* amorphous InZnO_x (In/Zn = 2/1), O atom (bonded to 2 In and 1 Zn; to 3 In and 1 Zn without the defect; 3.68 Å from the defect) at interstitial H (charge -1; as a hydroxyl; nearest metals Zn at 2.5 Å, In at 2.6 Å, In at 2.6 Å, Zn at 2.7 Å and In at 2.9 Å): r2SCAN meta-GGA (remark: not checked against measurements; a learned potential made the glass; it may ionize in a larger cell; metals trap two of the electrons, and in HSE06 such forms are almost never as stable as charge +1; includes a lasting rearrangement of the glass; without the cell's charged background, about 0.2 eV higher per unit of positive charge; with the core hole its sign may differ) O 1s binding energy shift in the initial-state approximation, relative to the O mean in the pristine film -0.28 eV, initial-state O 1s core-level binding energy shift relative to the same atom in the defect-free structure -0.11 eV
* amorphous InZnO_x (In/Zn = 1/3), O atom (bonded to 1 In and 3 Zn; 3.38 Å from the defect) at an O vacancy (charge 0; the missing O was bonded to 2 In and 1 Zn; nearest metals In at 2.0 Å, In at 2.1 Å, Zn at 2.6 Å, Zn at 2.8 Å and Zn at 3.4 Å): r2SCAN meta-GGA (remark: not checked against measurements; a learned potential made the glass; it may ionize in a larger cell; with the core hole its sign may differ) O 1s binding energy shift in the initial-state approximation, relative to the O mean in the pristine film 0.06 eV, initial-state O 1s core-level binding energy shift relative to the same atom in the defect-free structure 0.01 eV
* amorphous phase of In-Ga-Zn-O with 3:2:1 cation stoichiometry, O atom (bonded to 2 Ga and 1 Zn; to 1 In, 2 Ga and 1 Zn without the defect; 1.68 Å from the defect) at interstitial H (charge +1; as a hydroxyl; nearest metals Ga at 2.4 Å, Ga at 2.6 Å, Ga at 2.6 Å, In at 2.6 Å and In at 2.9 Å): r2SCAN meta-GGA (remark: not checked against measurements; a learned potential made the glass; without the cell's charged background, about 0.2 eV higher per unit of positive charge; with the core hole its sign may differ) O 1s binding energy shift in the initial-state approximation, relative to the O mean in the pristine film 0.27 eV, initial-state O 1s core-level binding energy shift relative to the same atom in the defect-free structure 0.18 eV
* amorphous Ga-Zn oxide (Ga:Zn = 5:1), O atom (bonded to 2 Ga and 1 Zn; to 3 Ga without the defect; 3.93 Å from the defect) at interstitial H (charge -1; as H on metal; nearest metals Zn at 1.7 Å, Ga at 1.7 Å, Zn at 2.5 Å, Ga at 2.9 Å and Ga at 3.1 Å): r2SCAN meta-GGA (remark: not checked against measurements; a learned potential made the glass; usually not the lowest form at this charge; without the cell's charged background, about 0.2 eV higher per unit of positive charge; with the core hole its sign may differ) O 1s binding energy shift in the initial-state approximation, relative to the O mean in the pristine film -0.63 eV, initial-state O 1s core-level binding energy shift relative to the same atom in the defect-free structure -0.32 eV
* amorphous Ga-Zn oxide (Ga:Zn = 1:1), O atom (bonded to 1 Ga and 3 Zn; 2.83 Å from the defect) at an O vacancy holding one H (charge +1; as H on metal; the missing O was bonded to 2 Ga and 2 Zn; nearest metals Ga at 1.8 Å, Ga at 2.1 Å, Zn at 2.4 Å, Zn at 2.4 Å and Zn at 3.5 Å): r2SCAN meta-GGA (remark: not checked against measurements; a learned potential made the glass; without the cell's charged background, about 0.2 eV higher per unit of positive charge; with the core hole its sign may differ) O 1s binding energy shift in the initial-state approximation, relative to the O mean in the pristine film 0.33 eV, initial-state O 1s core-level binding energy shift relative to the same atom in the defect-free structure -0.05 eV
* amorphous In-Ga-Zn oxide (In:Ga:Zn = 5:1:3), O atom (bonded to 3 In and 1 Zn; 3.01 Å from the defect) at an O vacancy (charge +2; the missing O was bonded to 2 In and 2 Zn; nearest metals In at 2.1 Å, Zn at 2.2 Å, In at 2.6 Å, Zn at 2.8 Å and In at 3.4 Å): r2SCAN meta-GGA (remark: not checked against measurements; a learned potential made the glass; without the cell's charged background, about 0.2 eV higher per unit of positive charge; with the core hole its sign may differ) O 1s binding energy shift in the initial-state approximation, relative to the O mean in the pristine film 0.57 eV, initial-state O 1s core-level binding energy shift relative to the same atom in the defect-free structure 0.20 eV
* amorphous phase of In-Ga-Zn-O with 5:1:6 cation stoichiometry, O atom (neighbours Zn at 2.01 Å (which has 5 O), Zn at 2.02 Å (4 O), Zn at 2.12 Å (4 O), In at 2.21 Å (5 O)), melt-quench model no. 7, without defects: r2SCAN meta-GGA (remark: not checked against measurements; a learned potential made the glass) O 1s binding energy shift in the initial-state approximation, relative to the O mean in the pristine film -0.08 eV
* amorphous In-Ga oxide (In:Ga = 2:1), O atom (bonded to 2 In and 1 Ga; 2.89 Å from the defect) at an O vacancy (charge +2; the missing O was bonded to 3 In and 1 Ga; nearest metals Ga at 1.8 Å, In at 2.1 Å, In at 2.1 Å, In at 2.6 Å and Ga at 3.8 Å): r2SCAN meta-GGA (remark: not checked against measurements; a learned potential made the glass; includes a lasting rearrangement of the glass; without the cell's charged background, about 0.2 eV higher per unit of positive charge; with the core hole its sign may differ) O 1s binding energy shift in the initial-state approximation, relative to the O mean in the pristine film -0.86 eV, initial-state O 1s core-level binding energy shift relative to the same atom in the defect-free structure -0.31 eV
* amorphous In2O3, O atom (bonded to 3 In; 3.61 Å from the defect) at an O vacancy holding one H (charge +1; as H on metal; the missing O was bonded to 4 In; nearest metals In at 2.0 Å, In at 2.1 Å, In at 2.2 Å, In at 2.9 Å and In at 3.5 Å): r2SCAN meta-GGA (remark: not checked against measurements; a learned potential made the glass; without the cell's charged background, about 0.2 eV higher per unit of positive charge; with the core hole its sign may differ) O 1s binding energy shift in the initial-state approximation, relative to the O mean in the pristine film -0.13 eV, initial-state O 1s core-level binding energy shift relative to the same atom in the defect-free structure -0.02 eV
* amorphous phase of In-Ga-Zn-O with 2:1:3 cation stoichiometry, O atom (bonded to 2 In, 1 Ga and 1 Zn; 2.73 Å from the defect) at an O vacancy holding one H (charge +1; as H on metal; the missing O was bonded to 2 In and 2 Zn; nearest metals Zn at 2.0 Å, In at 2.1 Å, In at 2.4 Å, Zn at 2.5 Å and Zn at 3.5 Å): r2SCAN meta-GGA (remark: not checked against measurements; a learned potential made the glass; without the cell's charged background, about 0.2 eV higher per unit of positive charge; with the core hole its sign may differ) O 1s binding energy shift in the initial-state approximation, relative to the O mean in the pristine film 0.35 eV, initial-state O 1s core-level binding energy shift relative to the same atom in the defect-free structure 0.36 eV
* low-density non-crystalline InGaZnO4 (mass density 5.24 g/cm³), O atom (bonded to 1 Ga and 2 Zn; 2.98 Å from the defect) at an O vacancy (charge +2; the missing O was bonded to 1 In, 1 Ga and 1 Zn; nearest metals Ga at 2.4 Å, In at 2.5 Å, Zn at 2.6 Å, Ga at 2.8 Å and Zn at 3.3 Å): r2SCAN meta-GGA (remark: not checked against measurements; a learned potential made the glass; without the cell's charged background, about 0.2 eV higher per unit of positive charge; with the core hole its sign may differ) O 1s binding energy shift in the initial-state approximation, relative to the O mean in the pristine film 0.04 eV, initial-state O 1s core-level binding energy shift relative to the same atom in the defect-free structure 0.13 eV
* amorphous InGaO_x (In/Ga = 3/1), O atom (bonded to 2 In and 1 Ga; 3.74 Å from the defect) at an O vacancy holding one H (charge +1; as H on metal; the missing O was bonded to 2 In and 2 Ga; nearest metals Ga at 1.9 Å, In at 2.3 Å, Ga at 2.4 Å, In at 2.5 Å and Ga at 3.4 Å): r2SCAN meta-GGA (remark: not checked against measurements; a learned potential made the glass; the structure isn't a minimum in HSE06; includes a lasting rearrangement of the glass; without the cell's charged background, about 0.2 eV higher per unit of positive charge; with the core hole its sign may differ) O 1s binding energy shift in the initial-state approximation, relative to the O mean in the pristine film 0.16 eV, initial-state O 1s core-level binding energy shift relative to the same atom in the defect-free structure 0.23 eV
* amorphous InZnO_x (In/Zn = 1/5), O atom (of a hydroxyl; neighbours Zn at 1.99 Å (which has 4 O), Zn at 2.07 Å (4 O), In at 2.17 Å (5 O); H at 1.022 Å; 1.02 Å from the defect) at interstitial H (charge +1; as a hydroxyl; nearest metals Zn at 2.4 Å, Zn at 2.5 Å, Zn at 2.5 Å, Zn at 2.6 Å and In at 2.7 Å): r2SCAN meta-GGA (remark: not checked against measurements; a learned potential made the glass; without the cell's charged background, about 0.2 eV higher per unit of positive charge; with the core hole its sign may differ) O 1s binding energy shift in the initial-state approximation, relative to the O mean in the pristine film 0.78 eV, initial-state O 1s core-level binding energy shift relative to the same atom in the defect-free structure 0.78 eV
* amorphous InGaO_x (In/Ga = 1/2), O atom (neighbours Ga at 2.09 Å (which has 5 O), In at 2.15 Å (5 O), In at 2.18 Å (6 O), In at 2.23 Å (6 O); 2.95 Å from the defect) at interstitial H (charge -1; as H on metal; nearest metals In at 1.9 Å, In at 2.0 Å, Ga at 3.2 Å, Ga at 3.2 Å and In at 3.5 Å): r2SCAN meta-GGA (remark: not checked against measurements; a learned potential made the glass; usually not the lowest form at this charge; includes a lasting rearrangement of the glass; without the cell's charged background, about 0.2 eV higher per unit of positive charge; with the core hole its sign may differ) O 1s binding energy shift in the initial-state approximation, relative to the O mean in the pristine film 0.37 eV, initial-state O 1s core-level binding energy shift relative to the same atom in the defect-free structure 0.37 eV
* amorphous InZnO_x (In/Zn = 5/1), O atom (bonded to 4 In; 3.39 Å from the defect) at an O vacancy (charge +2; the missing O was bonded to 3 In and 1 Zn; nearest metals Zn at 2.1 Å, In at 2.4 Å, In at 2.5 Å, In at 2.6 Å and In at 3.1 Å): r2SCAN meta-GGA (remark: not checked against measurements; a learned potential made the glass; without the cell's charged background, about 0.2 eV higher per unit of positive charge; with the core hole its sign may differ) O 1s binding energy shift in the initial-state approximation, relative to the O mean in the pristine film 0.27 eV, initial-state O 1s core-level binding energy shift relative to the same atom in the defect-free structure 0.08 eV
* amorphous GaZnO_x (Ga/Zn = 1/2), O atom (bonded to 2 Ga and 1 Zn; 3.32 Å from the defect) at an O vacancy holding two H (charge +2; as one H on metal and a hydroxyl; the missing O was bonded to 4 Zn; nearest metals Zn at 1.8 Å, Zn at 1.9 Å, Zn at 2.1 Å, Zn at 2.4 Å and Zn at 3.4 Å): r2SCAN meta-GGA (remark: not checked against measurements; a learned potential made the glass; without the cell's charged background, about 0.2 eV higher per unit of positive charge; with the core hole its sign may differ) O 1s binding energy shift in the initial-state approximation, relative to the O mean in the pristine film -0.10 eV, initial-state O 1s core-level binding energy shift relative to the same atom in the defect-free structure 0.05 eV
* amorphous In-Ga-Zn oxide (In:Ga:Zn = 2:1:2), O atom (bonded to 2 In, 1 Ga and 1 Zn; 2.96 Å from the defect) at interstitial H (charge +1; as a hydroxyl; nearest metals In at 2.5 Å, In at 2.5 Å, In at 2.7 Å, Zn at 3.0 Å and In at 3.3 Å): r2SCAN meta-GGA (remark: not checked against measurements; a learned potential made the glass; without the cell's charged background, about 0.2 eV higher per unit of positive charge; with the core hole its sign may differ) O 1s binding energy shift in the initial-state approximation, relative to the O mean in the pristine film -0.08 eV, initial-state O 1s core-level binding energy shift relative to the same atom in the defect-free structure 0.11 eV
* amorphous In-Ga-Zn oxide (In:Ga:Zn = 4:1:1), O atom (bonded to 3 In and 1 Zn; 2.95 Å from the defect) at an O vacancy holding one H (charge -1; as H on metal; the missing O was bonded to 1 In and 2 Ga; nearest metals Ga at 1.6 Å, In at 1.7 Å, Ga at 2.1 Å, In at 3.5 Å and In at 3.6 Å): r2SCAN meta-GGA (remark: not checked against measurements; a learned potential made the glass; it may ionize in a larger cell; metals trap two of the electrons, and in HSE06 such forms are almost never as stable as charge +1; without the cell's charged background, about 0.2 eV higher per unit of positive charge; with the core hole its sign may differ) O 1s binding energy shift in the initial-state approximation, relative to the O mean in the pristine film 0.85 eV, initial-state O 1s core-level binding energy shift relative to the same atom in the defect-free structure -0.06 eV
* amorphous phase of In-Ga-Zn-O with 2:3:1 cation stoichiometry, O atom (bonded to 1 In and 2 Ga; 2.33 Å from the defect) at an O vacancy (charge +2; the missing O was bonded to 4 In; nearest metals In at 2.2 Å, In at 2.4 Å, In at 2.6 Å, Ga at 2.7 Å and In at 2.8 Å): r2SCAN meta-GGA (remark: not checked against measurements; a learned potential made the glass; without the cell's charged background, about 0.2 eV higher per unit of positive charge; with the core hole its sign may differ) O 1s binding energy shift in the initial-state approximation, relative to the O mean in the pristine film 0.23 eV, initial-state O 1s core-level binding energy shift relative to the same atom in the defect-free structure 0.57 eV
* amorphous GaZnO_x (Ga/Zn = 2/1), O atom (bonded to 2 Ga and 1 Zn; 2.93 Å from the defect) at interstitial H (charge -1; as H on metal; nearest metals Ga at 1.5 Å, Ga at 3.3 Å, Zn at 3.3 Å, Ga at 3.3 Å and Ga at 3.4 Å): r2SCAN meta-GGA (remark: not checked against measurements; a learned potential made the glass; usually not the lowest form at this charge; includes a lasting rearrangement of the glass; without the cell's charged background, about 0.2 eV higher per unit of positive charge; with the core hole its sign may differ) O 1s binding energy shift in the initial-state approximation, relative to the O mean in the pristine film -0.15 eV, initial-state O 1s core-level binding energy shift relative to the same atom in the defect-free structure 0.30 eV
* amorphous GaZnO_x (Ga/Zn = 1/5), O atom (bonded to 4 Zn; 3.15 Å from the defect) at interstitial H (charge +1; as a hydroxyl; nearest metals Zn at 2.6 Å, Zn at 2.6 Å, Zn at 2.7 Å, Zn at 3.1 Å and Ga at 3.4 Å): r2SCAN meta-GGA (remark: not checked against measurements; a learned potential made the glass; includes a lasting rearrangement of the glass; without the cell's charged background, about 0.2 eV higher per unit of positive charge; with the core hole its sign may differ) O 1s binding energy shift in the initial-state approximation, relative to the O mean in the pristine film -0.03 eV, initial-state O 1s core-level binding energy shift relative to the same atom in the defect-free structure 0.10 eV
* amorphous phase of In-Ga-Zn-O with 1:2:1 cation stoichiometry, O atom (bonded to 1 In, 2 Ga and 1 Zn; to 2 Ga and 1 Zn without the defect; 2.49 Å from the defect) at interstitial H (charge -1; as H on metal; nearest metals In at 1.7 Å, Ga at 1.8 Å, Ga at 2.5 Å, Zn at 3.1 Å and Ga at 3.4 Å): r2SCAN meta-GGA (remark: not checked against measurements; a learned potential made the glass; usually not the lowest form at this charge; includes a lasting rearrangement of the glass; without the cell's charged background, about 0.2 eV higher per unit of positive charge; with the core hole its sign may differ) O 1s binding energy shift in the initial-state approximation, relative to the O mean in the pristine film 0.29 eV, initial-state O 1s core-level binding energy shift relative to the same atom in the defect-free structure -0.15 eV
* amorphous phase of In-Ga-Zn-O with 10:1:1 cation stoichiometry, O atom (of a hydroxyl; neighbours In at 2.10 Å (which has 6 O), In at 2.26 Å (6 O), In at 2.32 Å (5 O); H at 0.975 Å; 0.98 Å from the defect) at two interstitial H from a split H2 (charge 0; as one H on metal and a hydroxyl; the metals nearest to either H are In at 1.9 Å, In at 2.0 Å, In at 2.5 Å, In at 2.6 Å and In at 2.7 Å): r2SCAN meta-GGA (remark: not checked against measurements; a learned potential made the glass; with the core hole its sign may differ) O 1s binding energy shift in the initial-state approximation, relative to the O mean in the pristine film 0.93 eV, initial-state O 1s core-level binding energy shift relative to the same atom in the defect-free structure 1.91 eV
* amorphous In-Zn oxide (In:Zn = 1:1), O atom (bonded to 3 In and 1 Zn; 2.94 Å from the defect) at an O vacancy holding one H (charge +1; as H on metal; the missing O was bonded to 2 In and 2 Zn; nearest metals Zn at 1.9 Å, In at 2.1 Å, In at 2.2 Å, Zn at 2.3 Å and Zn at 3.0 Å): r2SCAN meta-GGA (remark: not checked against measurements; a learned potential made the glass; without the cell's charged background, about 0.2 eV higher per unit of positive charge; with the core hole its sign may differ) O 1s binding energy shift in the initial-state approximation, relative to the O mean in the pristine film 0.06 eV, initial-state O 1s core-level binding energy shift relative to the same atom in the defect-free structure 0.09 eV